Calculated properties

At the r2SCAN+rVV10 level, Ti5Sn2C3 in R-3m shows an elongation of the equilibrium morphology of 1.17, a flatness of the equilibrium crystal habit of 1, an area fraction of the dominant facet family in the Wulff shape of 39 %, a ⟨γ⟩_Wulff of 2.10 J m-2, an E$_f$ of a 5 nm nanoparticle of -0.655 eV/atom and a particle sphericity from the Wulff construction of 0.92.
According to r2SCAN+rVV10, Pt$_4$OsTh$_5$ in #87 has an elongation of the equilibrium morphology of 1, a flatness of the equilibrium crystal habit of 1.005, a ⟨γ⟩_Wulff of 1.31 J m-2, an E$_f$ of a 5 nm nanoparticle of -0.791 eV/atom and a particle sphericity from the Wulff construction of 0.87.
According to r²SCAN, TaRuO$_4$ in #109 has an elongation of the equilibrium morphology of 1.27, a flatness of the equilibrium crystal habit of 1, an area fraction of the dominant facet family in the Wulff shape of 52 %, a ⟨γ⟩_Wulff of 1.39 J m-2, an E$_f$ of a 5 nm nanoparticle of -2.088 eV/atom and a particle sphericity from the Wulff construction of 0.90.
According to r2SCAN+rVV10, In$_2$Hg$_4$MgTe$_8$ in #119 has an elongation of the equilibrium morphology of 1, a flatness of the equilibrium crystal habit of 1.087, an area fraction of the dominant facet family in the Wulff shape of 45 %, a ⟨γ⟩_Wulff of 0.33 J m-2, an E$_f$ of a 5 nm nanoparticle of -0.283 eV/atom and a particle sphericity from the Wulff construction of 0.91.
According to r²SCAN, PtSr$_3$ in #182 has an elongation of the equilibrium morphology of 1.13, a flatness of the equilibrium crystal habit of 1, an area fraction of the dominant facet family in the Wulff shape of 26 %, a ⟨γ⟩_Wulff of 0.54 J m-2, an E$_f$ of a 5 nm nanoparticle of -0.392 eV/atom and a particle sphericity from the Wulff construction of 0.97.
At the r²SCAN level, CuPd$_2$La in #62 shows an elongation of the equilibrium morphology of 1.08, a flatness of the equilibrium crystal habit of 1.02, an area fraction of the dominant facet family in the Wulff shape of 17 %, a ⟨γ⟩_Wulff of 1.225 J m-2, an E$_f$ of a 5 nm nanoparticle of -0.466 eV/atom and a particle sphericity from the Wulff construction of 0.97.
According to r2SCAN+rVV10, zinc tetraphosphide in #92 has an elongation of the equilibrium morphology of 1.09, a flatness of the equilibrium crystal habit of 1, an area fraction of the dominant facet family in the Wulff shape of 40 %, a ⟨γ⟩_Wulff of 0.80 J m-2 and an E$_f$ of a 5 nm nanoparticle of -0.036 eV/atom.
According to r2SCAN+rVV10, Tl$_7$Hg$_2$ in #164 has an elongation of the equilibrium morphology of 1, a flatness of the equilibrium crystal habit of 1.04, an area fraction of the dominant facet family in the Wulff shape of 21 %, a ⟨γ⟩_Wulff of 0.496 J m-2, an E$_f$ of a 5 nm nanoparticle of 0.104 eV/atom and a particle sphericity from the Wulff construction of 0.97.
At the r²SCAN level, Co$_7$Fe$_9$ in #221 shows an elongation of the equilibrium morphology of 1, a flatness of the equilibrium crystal habit of 1, a ⟨γ⟩_Wulff of 2.828 J m-2, an E$_f$ of a 5 nm nanoparticle of 0.045 eV/atom and a particle sphericity from the Wulff construction of 0.97.
According to r²SCAN, barium cobalt niobate in #164 has an elongation of the equilibrium morphology of 1, a flatness of the equilibrium crystal habit of 1.11, an area fraction of the dominant facet family in the Wulff shape of 39 %, a ⟨γ⟩_Wulff of 0.99 J m-2, an E$_f$ of a 5 nm nanoparticle of -2.851 eV/atom and a particle sphericity from the Wulff construction of 0.96.
At the r²SCAN level, ScTaN2 in P63/mmc shows an elongation of the equilibrium morphology of 1.2, a flatness of the equilibrium crystal habit of 1, an area fraction of the dominant facet family in the Wulff shape of 37.1 %, a ⟨γ⟩_Wulff of 2.57 J m-2, an E$_f$ of a 5 nm nanoparticle of -1.650 eV/atom and a particle sphericity from the Wulff construction of 0.95.
According to r2SCAN+rVV10, Sn$_2$NiSr in #63 has an elongation of the equilibrium morphology of 1.07, a flatness of the equilibrium crystal habit of 1.11, an area fraction of the dominant facet family in the Wulff shape of 34 %, a ⟨γ⟩_Wulff of 0.97 J m-2, an E$_f$ of a 5 nm nanoparticle of -0.366 eV/atom and a particle sphericity from the Wulff construction of 0.96.
According to r²SCAN, Ca2Co3O8 in C2/m has an elongation of the equilibrium morphology of 1.16, a flatness of the equilibrium crystal habit of 1.11, an area fraction of the dominant facet family in the Wulff shape of 32 %, a ⟨γ⟩_Wulff of 1.024 J m-2, an E$_f$ of a 5 nm nanoparticle of -1.758 eV/atom and a particle sphericity from the Wulff construction of 0.92.
According to r²SCAN, Sn$_2$Cu$_2$La in #129 has an elongation of the equilibrium morphology of 1.02, a flatness of the equilibrium crystal habit of 1, an area fraction of the dominant facet family in the Wulff shape of 28 %, a ⟨γ⟩_Wulff of 1.00 J m-2, an E$_f$ of a 5 nm nanoparticle of -0.335 eV/atom and a particle sphericity from the Wulff construction of 0.97.
At the r2SCAN+D4 level, moncheite (platinum ditelluride) shows an elongation of the equilibrium morphology of 1, a flatness of the equilibrium crystal habit of 3.07, an area fraction of the dominant facet family in the Wulff shape of 43 %, a ⟨γ⟩_Wulff of 0.44 J m-2, an E$_f$ of a 5 nm nanoparticle of -0.323 eV/atom and a particle sphericity from the Wulff construction of 0.76.
According to r2SCAN+rVV10, Ba$_2$AgP$_2$O$_8$ in #12 has an elongation of the equilibrium morphology of 1.18, a flatness of the equilibrium crystal habit of 1.208, an area fraction of the dominant facet family in the Wulff shape of 36 %, a ⟨γ⟩_Wulff of 0.59 J m-2, an E$_f$ of a 5 nm nanoparticle of -2.537 eV/atom and a particle sphericity from the Wulff construction of 0.87.
According to r2SCAN+rVV10, CrRb$_2$S$_3$ in #15 has an elongation of the equilibrium morphology of 1.05, a flatness of the equilibrium crystal habit of 1.46, an area fraction of the dominant facet family in the Wulff shape of 35 %, a ⟨γ⟩_Wulff of 0.31 J m-2, an E$_f$ of a 5 nm nanoparticle of -1.100 eV/atom and a particle sphericity from the Wulff construction of 0.90.
At the r²SCAN level, Sn$_2$Ti in #70 shows an elongation of the equilibrium morphology of 1.05, a flatness of the equilibrium crystal habit of 1.18, an area fraction of the dominant facet family in the Wulff shape of 32.7 %, a ⟨γ⟩_Wulff of 0.93 J m-2, an E$_f$ of a 5 nm nanoparticle of -0.041 eV/atom and a particle sphericity from the Wulff construction of 0.93.
According to r²SCAN, Ca2Ge3O8 in C2/m has an elongation of the equilibrium morphology of 1.31, a flatness of the equilibrium crystal habit of 1.02, an area fraction of the dominant facet family in the Wulff shape of 37 %, a ⟨γ⟩_Wulff of 0.95 J m-2, an E$_f$ of a 5 nm nanoparticle of -2.274 eV/atom and a particle sphericity from the Wulff construction of 0.92.
At the r²SCAN level, Zr$_3$Y$_5$N$_8$ in #166 shows an elongation of the equilibrium morphology of 1.01, a flatness of the equilibrium crystal habit of 1, an area fraction of the dominant facet family in the Wulff shape of 100 %, a ⟨γ⟩_Wulff of 1.32 J m-2, an E$_f$ of a 5 nm nanoparticle of -1.806 eV/atom and a particle sphericity from the Wulff construction of 0.81.
At the r²SCAN level, BeCo$_2$Ti in #225 shows an elongation of the equilibrium morphology of 1, a flatness of the equilibrium crystal habit of 1, an area fraction of the dominant facet family in the Wulff shape of 44 %, a ⟨γ⟩_Wulff of 3.051 J m-2, an E$_f$ of a 5 nm nanoparticle of -0.097 eV/atom and a particle sphericity from the Wulff construction of 0.97.
According to r2SCAN+rVV10, Sc5SiTe5 in C2/m has an elongation of the equilibrium morphology of 1.13, a flatness of the equilibrium crystal habit of 1.095, an area fraction of the dominant facet family in the Wulff shape of 36 %, a ⟨γ⟩_Wulff of 0.62 J m-2, an E$_f$ of a 5 nm nanoparticle of -1.168 eV/atom and a particle sphericity from the Wulff construction of 0.83.
According to r²SCAN, Hf$_5$ScN$_3$ in #12 has an elongation of the equilibrium morphology of 1.02, a flatness of the equilibrium crystal habit of 1.03, a ⟨γ⟩_Wulff of 2.11 J m-2, an E$_f$ of a 5 nm nanoparticle of -1.088 eV/atom and a particle sphericity from the Wulff construction of 0.94.
At the r2SCAN+rVV10 level, In$_3$HfMg$_2$ in #65 shows an elongation of the equilibrium morphology of 1.11, a flatness of the equilibrium crystal habit of 1.129, a ⟨γ⟩_Wulff of 1.03 J m-2, an E$_f$ of a 5 nm nanoparticle of -0.019 eV/atom and a particle sphericity from the Wulff construction of 0.92.
According to r²SCAN, Co$_2$YGe$_2$ in #139 has an elongation of the equilibrium morphology of 1, a flatness of the equilibrium crystal habit of 1.49, a ⟨γ⟩_Wulff of 1.413 J m-2, an E$_f$ of a 5 nm nanoparticle of -0.370 eV/atom and a particle sphericity from the Wulff construction of 0.89.
According to r2SCAN+rVV10, Rh$_3$NiCe$_2$ in #166 has an elongation of the equilibrium morphology of 1.05, a flatness of the equilibrium crystal habit of 1, an area fraction of the dominant facet family in the Wulff shape of 36 %, a ⟨γ⟩_Wulff of 1.82 J m-2, an E$_f$ of a 5 nm nanoparticle of -0.431 eV/atom and a particle sphericity from the Wulff construction of 0.97.
At the r²SCAN level, Zr$_9$Hf$_3$O$_4$ in #155 shows an elongation of the equilibrium morphology of 1.06, a flatness of the equilibrium crystal habit of 1, a ⟨γ⟩_Wulff of 1.894 J m-2, an E$_f$ of a 5 nm nanoparticle of -1.240 eV/atom and a particle sphericity from the Wulff construction of 0.95.
According to r²SCAN, ScV2O4 in I41/amd (remark: with most of the surface rearranged) has an elongation of the equilibrium morphology of 1.18, a flatness of the equilibrium crystal habit of 1, an area fraction of the dominant facet family in the Wulff shape of 50 %, a ⟨γ⟩_Wulff of 1.48 J m-2, an E$_f$ of a 5 nm nanoparticle of -2.812 eV/atom and a particle sphericity from the Wulff construction of 0.91.
At the r2SCAN+rVV10 level, SnBe$_2$SiAs$_4$ in #82 shows an elongation of the equilibrium morphology of 1.05, a flatness of the equilibrium crystal habit of 1, an area fraction of the dominant facet family in the Wulff shape of 36 %, a ⟨γ⟩_Wulff of 1.09 J m-2, an E$_f$ of a 5 nm nanoparticle of -0.089 eV/atom and a particle sphericity from the Wulff construction of 0.96.
According to r²SCAN, zinc orthosilicate phase II (remark: with most of the surface rearranged) has an elongation of the equilibrium morphology of 1, a flatness of the equilibrium crystal habit of 1.01, an area fraction of the dominant facet family in the Wulff shape of 59 %, a ⟨γ⟩_Wulff of 1.14 J m-2, an E$_f$ of a 5 nm nanoparticle of -2.141 eV/atom and a particle sphericity from the Wulff construction of 0.908.
According to r²SCAN, NiZr$_2$Ge$_2$ in #12 has an elongation of the equilibrium morphology of 1.08, a flatness of the equilibrium crystal habit of 1.04, an area fraction of the dominant facet family in the Wulff shape of 22 %, a ⟨γ⟩_Wulff of 1.787 J m-2, an E$_f$ of a 5 nm nanoparticle of -0.607 eV/atom and a particle sphericity from the Wulff construction of 0.95.
At the r²SCAN level, SnGe3 in P-4m2 shows an elongation of the equilibrium morphology of 1, a flatness of the equilibrium crystal habit of 1.08, an area fraction of the dominant facet family in the Wulff shape of 26 %, a ⟨γ⟩_Wulff of 0.90 J m-2, an E$_f$ of a 5 nm nanoparticle of 0.227 eV/atom and a particle sphericity from the Wulff construction of 0.97.